DFT results

Task: estimate the DFT-r2SCAN result for BaCe2O4 in No. 63.
Answer: formation enthalpy -3.40 eV per atom

Task: estimate the DFT-r2SCAN result for UNi2P2 in I4/mmm.
Answer: formation enthalpy -0.90 eV per atom

Q: What does DFT-r2SCAN give for AgAl24O36 in No. 10?
A: The formation enthalpy is -3.14 eV per atom.

Task: estimate the r2SCAN+rVV10 result for RbZr2OTeSe in No. 123.
Answer: computed energy band gap 0.00 eV

Task: estimate the the study of a defect (r2SCAN, against HSE06's band edges) result for hydrogen in an interstitial position (H_{i}) in K3BiO in No. 1.
Answer: ΔH_f of the defect at E_F = E_VBM + E_g/2 in its most favorable growth limit 0.98 eV

Q: What does DFT-PBEsol give for La3AuN in No. 63?
A: The D_calc is 8.51 g/cm3, the energy relative to the most stable decomposition products is 37 meV atom⁻¹ and the DOS(E_F) is 1.03 per eV per atom.

Q: What does DFT-r2SCAN give for La3Cu5 in No. 63 (remark: the magnetic order is undecided)?
A: The net magnetic moment μ is 0.03 Bohr magnetons per atom.

Q: What does DFT-r2SCAN give for MnCu3As2 in No. 129?
A: The formation enthalpy is -0.12 eV per atom.

Task: estimate the DFT-r2SCAN result for La3Co4Si2B2Br in No. 123.
Answer: D_calc 6.40 g/cm3, energy relative to the most stable decomposition products 56 meV atom⁻¹, cohesive energy (E_coh) 5.18 eV per atom and DOS(E_F) 0.55 per eV per atom

Task: estimate the DFT-r2SCAN result for RbYP4O12 in P21/c.
Answer: formation enthalpy -2.67 eV per atom

Task: estimate the r2SCAN+rVV10 result for Al6GeTcSi16O42(O2)3 in No. 1.
Answer: D_calc 2.98 g/cm3, energy relative to the most stable decomposition products 103 meV atom⁻¹ and cohesive energy (E_coh) 6.24 eV per atom

Task: estimate the DFT-r2SCAN result for the (021) surface of LiTiTa3N5 in Pmm2.
Answer: surface energy γ 2.34 J/m^2